Computed values

Calculations on La10PN (space group P2/m) with PET-OMAD-S (machine-learned potential) yield a wavenumber of the lowest-lying optical phonon at the Brillouin zone centre (negative if imaginary) of -49.36 1/cm.
In experiments on unstrained SiC (3C, F-43m), the electronic permittivity is 6.38 (298 K). In experiments on unstrained SiC (moissanite, P63mc), the refractive index is 2.69 (single crystal) and the size of the birefringence is 0.043 (synthetic). Calculations on 33R-SiC (ε_biax = +1.5% in the (0001) plane) with DFT (PBEsol) yield a wavenumber of the lowest-lying optical phonon at the Brillouin zone centre (negative if imaginary) of 82.06 1/cm, an average high-frequency dielectric constant of 7.256, a directionally averaged long-wavelength refractive index of 2.694 and a refractive index difference n_e − n_o of 0.024.
With r²SCAN+D3(BJ), we obtain for LiScO2 (space group I-42d) a wavenumber of the lowest-lying optical phonon at the Brillouin zone centre (negative if imaginary) of 206.3 1/cm, an average high-frequency dielectric constant of 3.370, a directionally averaged long-wavelength refractive index of 1.836 and a refractive index difference n_e − n_o of 0.084.
Calculations on SrMgSSe (space group R3m) with DFT (PBEsol) yield a wavenumber of the lowest-lying optical phonon at the Brillouin zone centre (negative if imaginary) of 118.1 1/cm, an average high-frequency dielectric constant of 5.762, a directionally averaged long-wavelength refractive index of 2.400 and a refractive index difference n_e − n_o of 0.013.
With r2SCAN meta-GGA, we obtain for GaAl2N3 (space group I-4m2) a wavenumber of the lowest-lying optical phonon at the Brillouin zone centre (negative if imaginary) of 214.7 1/cm, a Tr(κ_L)/3 at room temperature of 133.1 W/(m K), an in-plane (⊥ c) lattice thermal conductivity at room temperature of 156.0 W/(m K) and an isotopically pure lattice thermal conductivity κ_pure at room temperature, averaged over x, y and z of 139.8 W/(m K).
With DFT-LDA, we obtain for Hf2Al (space group P6_3/mmc) a wavenumber of the lowest-lying optical phonon at the Brillouin zone centre (negative if imaginary) of 79.94 1/cm.
Calculations on CrRh4 (space group I4/m) with SevenNet-0 (machine-learned potential) yield a wavenumber of the lowest-lying optical phonon at the Brillouin zone centre (negative if imaginary) of 107.1 1/cm.
Calculations on SrAlGaSe4 (space group Ama2) with r2SCAN meta-GGA yield a wavenumber of the lowest-lying optical phonon at the Brillouin zone centre (negative if imaginary) of 46.12 1/cm, an average high-frequency dielectric constant of 5.261 and a directionally averaged long-wavelength refractive index of 2.294.